Simulation summary

Within HSE06 + SOC, holes in matlockite-type SrBrF (P4/nmm) is found to have a Seebeck coefficient S at T = 300 K and doping concentration 1e+18 cm⁻³ of 613 μV K⁻¹, a Seebeck coefficient S at T = 300 K and doping concentration 1e+19 cm⁻³ of 415 μV K⁻¹, a Seebeck coefficient S at T = 300 K and doping concentration 1e+20 cm⁻³ of 226 μV K⁻¹ and a Seebeck coefficient S at T = 300 K and doping concentration 1e+21 cm⁻³ of 94 μV K⁻¹.

Hole transport in LaInTe2 (Amm2, #38) was studied in HSE06 + SOC, where its Seebeck coefficient S at T = 300 K and doping concentration 1e+18 cm⁻³ equals 414 μV K⁻¹, its Seebeck coefficient S at T = 300 K and doping concentration 1e+19 cm⁻³ equals 223 μV K⁻¹ and its Seebeck coefficient S at T = 300 K and doping concentration 1e+20 cm⁻³ equals 84 μV K⁻¹.

Within HSE06 + SOC, hole transport in C2H8NNaO6P2 (P-1, #2) is found to have a Seebeck coefficient S at T = 300 K and doping concentration 1e+18 cm⁻³ of 662 μV K⁻¹, a Seebeck coefficient S at T = 300 K and doping concentration 1e+19 cm⁻³ of 463 μV K⁻¹, a Seebeck coefficient S at T = 300 K and doping concentration 1e+20 cm⁻³ of 267 μV K⁻¹ and a Seebeck coefficient S at T = 300 K and doping concentration 1e+21 cm⁻³ of 84 μV K⁻¹.

Within r2SCAN + SOC, conduction electrons in ordered SnSe0.5S0.5 (Pmn2_1, #31) (remark: The undoped crystal's own electrons and holes change the coefficient by 10 μV/K or more up to 10¹⁸ per cm³ at 900 K, and the second set's often at heavier doping and lower temperature too. Those values hang on the gap, and on giving electrons and holes the same relaxation time. r2SCAN usually makes a gap too narrow. HSE06 gives these bands a gap of 1.01 eV) is found to have a Seebeck coefficient S at T = 300 K and doping concentration 1e+18 cm⁻³ of -383 μV K⁻¹, a Seebeck coefficient S at T = 300 K and doping concentration 1e+19 cm⁻³ of -194 μV K⁻¹, a Seebeck coefficient S at T = 300 K and doping concentration 1e+20 cm⁻³ of -74 μV K⁻¹ and a Seebeck coefficient S at T = 300 K and doping concentration 1e+21 cm⁻³ of -39 μV K⁻¹.

Conduction electrons in BiGaSe3 (Ama2, #40) was studied in HSE06 + SOC, where its Seebeck coefficient S at T = 300 K and doping concentration 1e+18 cm⁻³ equals -377 μV K⁻¹, its Seebeck coefficient S at T = 300 K and doping concentration 1e+19 cm⁻³ equals -193 μV K⁻¹, its Seebeck coefficient S at T = 300 K and doping concentration 1e+20 cm⁻³ equals -87 μV K⁻¹ and its Seebeck coefficient S at T = 300 K and doping concentration 1e+21 cm⁻³ equals -34 μV K⁻¹.

Conduction electrons in HfP2S6 (Fdd2, #43) was studied in HSE06 + SOC, where its Seebeck coefficient S at T = 300 K and doping concentration 1e+18 cm⁻³ equals -624 μV K⁻¹, its Seebeck coefficient S at T = 300 K and doping concentration 1e+19 cm⁻³ equals -426 μV K⁻¹, its Seebeck coefficient S at T = 300 K and doping concentration 1e+20 cm⁻³ equals -235 μV K⁻¹ and its Seebeck coefficient S at T = 300 K and doping concentration 1e+21 cm⁻³ equals -78 μV K⁻¹.

Within r2SCAN + SOC, conduction electrons in Cu2HgSiSe4 (Pmn2_1, #31) (remark: The undoped crystal's own electrons and holes change the coefficient by 10 μV/K or more up to 10¹⁸ per cm³ at 600 K and up to 10¹⁹ at 900 K, and the second set's often at heavier doping and lower temperature too. Those values hang on the gap, and on giving electrons and holes the same relaxation time. r2SCAN usually makes a gap too narrow. HSE06 gives these bands a gap of 1.01 eV) is found to have a Seebeck coefficient S at T = 300 K and doping concentration 1e+18 cm⁻³ of -183 μV K⁻¹, a Seebeck coefficient S at T = 300 K and doping concentration 1e+19 cm⁻³ of -65 μV K⁻¹ and a Seebeck coefficient S at T = 300 K and doping concentration 1e+20 cm⁻³ of -24 μV K⁻¹.

Within r2SCAN + SOC, conduction electrons in BaRh2B2 (I4/mmm, #139) (remark: The undoped crystal's own electrons and holes change the coefficient by 10 μV/K or more up to 10²¹ per cm³ at 300 K, up to 10²¹ at 600 K and up to 10²¹ at 900 K, and the second set's often at heavier doping and lower temperature too. Those values, of which some even have their sign reversed, hang on the overlap, and on giving electrons and holes the same relaxation time. r2SCAN can close a real gap) is found to have a Seebeck coefficient S at T = 300 K and doping concentration 1e+18 cm⁻³ of 14 μV K⁻¹, a Seebeck coefficient S at T = 300 K and doping concentration 1e+19 cm⁻³ of 14 μV K⁻¹, a Seebeck coefficient S at T = 300 K and doping concentration 1e+20 cm⁻³ of 14 μV K⁻¹ and a Seebeck coefficient S at T = 300 K and doping concentration 1e+21 cm⁻³ of 4 μV K⁻¹.

Hole transport in PbTe2 (Pa-3, #205) was studied in HSE06 + SOC, where its Seebeck coefficient S at T = 300 K and doping concentration 1e+18 cm⁻³ equals 85 μV K⁻¹, its Seebeck coefficient S at T = 300 K and doping concentration 1e+19 cm⁻³ equals 127 μV K⁻¹ and its Seebeck coefficient S at T = 300 K and doping concentration 1e+20 cm⁻³ equals 42 μV K⁻¹.

Electrons in KCaP3O9 (P-6c2) was studied in HSE06 + SOC, where its Seebeck coefficient S at T = 300 K and doping concentration 1e+18 cm⁻³ equals -413 μV K⁻¹, its Seebeck coefficient S at T = 300 K and doping concentration 1e+19 cm⁻³ equals -220 μV K⁻¹ and its Seebeck coefficient S at T = 300 K and doping concentration 1e+20 cm⁻³ equals -72 μV K⁻¹.

Holes in CaZn2F6 (P-31m) was studied in HSE06 + SOC, where its Seebeck coefficient S at T = 300 K and doping concentration 1e+18 cm⁻³ equals 764 μV K⁻¹, its Seebeck coefficient S at T = 300 K and doping concentration 1e+19 cm⁻³ equals 566 μV K⁻¹, its Seebeck coefficient S at T = 300 K and doping concentration 1e+20 cm⁻³ equals 369 μV K⁻¹ and its Seebeck coefficient S at T = 300 K and doping concentration 1e+21 cm⁻³ equals 180 μV K⁻¹.

Within HSE06 + SOC, hole transport in BiSb3S6 (P2_1/m, #11) is found to have a Seebeck coefficient S at T = 300 K and doping concentration 1e+18 cm⁻³ of 609 μV K⁻¹, a Seebeck coefficient S at T = 300 K and doping concentration 1e+19 cm⁻³ of 411 μV K⁻¹, a Seebeck coefficient S at T = 300 K and doping concentration 1e+20 cm⁻³ of 214 μV K⁻¹ and a Seebeck coefficient S at T = 300 K and doping concentration 1e+21 cm⁻³ of 21 μV K⁻¹.

Electrons in Ba3Ta2O8 (R-3m) was studied in r2SCAN + SOC, where its Seebeck coefficient S at T = 300 K and doping concentration 1e+18 cm⁻³ equals -392 μV K⁻¹, its Seebeck coefficient S at T = 300 K and doping concentration 1e+19 cm⁻³ equals -202 μV K⁻¹ and its Seebeck coefficient S at T = 300 K and doping concentration 1e+20 cm⁻³ equals -63 μV K⁻¹.

Conduction electrons in Na5NpO6 (C2/m, #12) was studied in r2SCAN + SOC (remark: The undoped crystal's own electrons and holes change the coefficient by 10 μV/K or more up to 10¹⁹ per cm³ at 600 K and up to 10²⁰ at 900 K, and the second set's often at heavier doping and lower temperature too. Those values, of which some even have their sign reversed, hang on the gap, and on giving electrons and holes the same relaxation time. r2SCAN usually makes a gap too narrow. HSE06 gives these bands a gap of 2.94 eV; The electrons are so heavy that they may hop rather than move in bands, which the calculation assumes), where its Seebeck coefficient S at T = 300 K and doping concentration 1e+18 cm⁻³ equals -820 μV K⁻¹, its Seebeck coefficient S at T = 300 K and doping concentration 1e+19 cm⁻³ equals -622 μV K⁻¹, its Seebeck coefficient S at T = 300 K and doping concentration 1e+20 cm⁻³ equals -423 μV K⁻¹ and its Seebeck coefficient S at T = 300 K and doping concentration 1e+21 cm⁻³ equals -218 μV K⁻¹.

Within HSE06 + SOC, electrons in Sc4Ti3O12 (P1) is found to have a Seebeck coefficient S at T = 300 K and doping concentration 1e+18 cm⁻³ of -660 μV K⁻¹, a Seebeck coefficient S at T = 300 K and doping concentration 1e+19 cm⁻³ of -462 μV K⁻¹, a Seebeck coefficient S at T = 300 K and doping concentration 1e+20 cm⁻³ of -269 μV K⁻¹ and a Seebeck coefficient S at T = 300 K and doping concentration 1e+21 cm⁻³ of -103 μV K⁻¹.

Within r2SCAN + SOC, conduction electrons in Sr2Sb (I4/mmm, #139) (remark: The undoped crystal's own electrons and holes change the coefficient by 10 μV/K or more up to 10²⁰ per cm³ at 300 K, up to 10²¹ at 600 K and up to 10²¹ at 900 K, and the second set's often at heavier doping and lower temperature too. Those values, of which some even have their sign reversed, hang on the overlap, and on giving electrons and holes the same relaxation time. r2SCAN can close a real gap. HSE06 gives these bands no gap) is found to have a Seebeck coefficient S at T = 300 K and doping concentration 1e+18 cm⁻³ of 3 μV K⁻¹, a Seebeck coefficient S at T = 300 K and doping concentration 1e+19 cm⁻³ of 2 μV K⁻¹, a Seebeck coefficient S at T = 300 K and doping concentration 1e+20 cm⁻³ of -12 μV K⁻¹ and a Seebeck coefficient S at T = 300 K and doping concentration 1e+21 cm⁻³ of -10 μV K⁻¹.

Hole transport in Cu2ZrSe2S (C2/m, #12) was studied in r2SCAN + SOC (remark: The undoped crystal's own electrons and holes change the coefficient by 10 μV/K or more up to 10¹⁸ per cm³ at 600 K and up to 10¹⁹ at 900 K, and the second set's often at heavier doping and lower temperature too. Those values, of which some even have their sign reversed, hang on the gap, and on giving electrons and holes the same relaxation time. r2SCAN usually makes a gap too narrow. HSE06 gives these bands a gap of 1.15 eV), where its Seebeck coefficient S at T = 300 K and doping concentration 1e+18 cm⁻³ equals 488 μV K⁻¹, its Seebeck coefficient S at T = 300 K and doping concentration 1e+19 cm⁻³ equals 295 μV K⁻¹, its Seebeck coefficient S at T = 300 K and doping concentration 1e+20 cm⁻³ equals 141 μV K⁻¹ and its Seebeck coefficient S at T = 300 K and doping concentration 1e+21 cm⁻³ equals 70 μV K⁻¹.

Within r2SCAN + SOC, hole transport in Rb2Cr2O7 (C2/c, #15) (remark: The holes are so heavy that they may hop rather than move in bands, which the calculation assumes) is found to have a Seebeck coefficient S at T = 300 K and doping concentration 1e+18 cm⁻³ of 801 μV K⁻¹, a Seebeck coefficient S at T = 300 K and doping concentration 1e+19 cm⁻³ of 603 μV K⁻¹, a Seebeck coefficient S at T = 300 K and doping concentration 1e+20 cm⁻³ of 404 μV K⁻¹ and a Seebeck coefficient S at T = 300 K and doping concentration 1e+21 cm⁻³ of 208 μV K⁻¹.

Within r2SCAN + SOC, hole transport in monazite-type SrSeO4 (remark: The holes are so heavy that they may hop rather than move in bands, which the calculation assumes) is found to have a Seebeck coefficient S at T = 300 K and doping concentration 1e+18 cm⁻³ of 770 μV K⁻¹, a Seebeck coefficient S at T = 300 K and doping concentration 1e+19 cm⁻³ of 572 μV K⁻¹, a Seebeck coefficient S at T = 300 K and doping concentration 1e+20 cm⁻³ of 373 μV K⁻¹ and a Seebeck coefficient S at T = 300 K and doping concentration 1e+21 cm⁻³ of 175 μV K⁻¹.

Holes in Cu2InAlSe4 (I-42m) was studied in HSE06 + SOC, where its Seebeck coefficient S at T = 300 K and doping concentration 1e+18 cm⁻³ equals 511 μV K⁻¹, its Seebeck coefficient S at T = 300 K and doping concentration 1e+19 cm⁻³ equals 320 μV K⁻¹, its Seebeck coefficient S at T = 300 K and doping concentration 1e+20 cm⁻³ equals 155 μV K⁻¹ and its Seebeck coefficient S at T = 300 K and doping concentration 1e+21 cm⁻³ equals 61 μV K⁻¹.

Hole transport in C4H6AgN3O3S (P-1, #2) was studied in HSE06 + SOC (remark: The holes are so heavy that they may hop rather than move in bands, which the calculation assumes), where its Seebeck coefficient S at T = 300 K and doping concentration 1e+18 cm⁻³ equals 765 μV K⁻¹, its Seebeck coefficient S at T = 300 K and doping concentration 1e+19 cm⁻³ equals 567 μV K⁻¹, its Seebeck coefficient S at T = 300 K and doping concentration 1e+20 cm⁻³ equals 368 μV K⁻¹ and its Seebeck coefficient S at T = 300 K and doping concentration 1e+21 cm⁻³ equals 169 μV K⁻¹.

Hole transport in TmMgSn (I4/mmm, #139) was studied in HSE06 hybrid DFT, where its Seebeck coefficient S at T = 300 K and doping concentration 1e+18 cm⁻³ equals 1 μV K⁻¹, its Seebeck coefficient S at T = 300 K and doping concentration 1e+19 cm⁻³ equals 1 μV K⁻¹, its Seebeck coefficient S at T = 300 K and doping concentration 1e+20 cm⁻³ equals 1 μV K⁻¹ and its Seebeck coefficient S at T = 300 K and doping concentration 1e+21 cm⁻³ equals 0 μV K⁻¹.

Within r2SCAN + SOC, holes in CaAgBi (P63mc) (remark: The undoped crystal's own electrons and holes change the coefficient by 10 μV/K or more up to 10²⁰ per cm³ at 300 K, up to 10²⁰ at 600 K and up to 10²⁰ at 900 K, and the second set's often at heavier doping and lower temperature too. Those values, of which some even have their sign reversed, hang on the overlap, and on giving electrons and holes the same relaxation time. r2SCAN can close a real gap. HSE06 gives these bands no gap) is found to have a Seebeck coefficient S at T = 300 K and doping concentration 1e+18 cm⁻³ of -44 μV K⁻¹, a Seebeck coefficient S at T = 300 K and doping concentration 1e+19 cm⁻³ of -41 μV K⁻¹ and a Seebeck coefficient S at T = 300 K and doping concentration 1e+20 cm⁻³ of 13 μV K⁻¹.

Hole transport in BiCuP2Se6 (R-3, #148) was studied in r2SCAN + SOC (remark: The undoped crystal's own electrons and holes change the coefficient by 10 μV/K or more up to 10¹⁸ per cm³ at 900 K, and the second set's often at heavier doping and lower temperature too. Those values hang on the gap, and on giving electrons and holes the same relaxation time. r2SCAN usually makes a gap too narrow. HSE06 gives these bands a gap of 1.61 eV), where its Seebeck coefficient S at T = 300 K and doping concentration 1e+18 cm⁻³ equals 639 μV K⁻¹, its Seebeck coefficient S at T = 300 K and doping concentration 1e+19 cm⁻³ equals 440 μV K⁻¹, its Seebeck coefficient S at T = 300 K and doping concentration 1e+20 cm⁻³ equals 242 μV K⁻¹ and its Seebeck coefficient S at T = 300 K and doping concentration 1e+21 cm⁻³ equals 52 μV K⁻¹.